DFT results

[r²SCAN] Nb2W3 [Fmmm], (010) surface, 4.5 Å film (remark: doubtful: it includes the strain energy of another functional's geometry): E_surf = 2.96 J/m²